First-principles data

According to rev-vdW-DF2, MoOF4/Mo(321) (remark: some starts fell apart, so it may be short-lived) has a nearest-neighbor distance from adsorbate Mo to surface Mo of 2.73 Å, a nearest-neighbour F_ads–Mo_surf distance of 1.98 Å, a nearest-neighbour O_ads–Mo_surf distance of 2.03 Å, a d_max(Mo-F) within the adsorbate of 2.25 Å and a Mo-O bond length of the adsorbed species of 2.13 Å.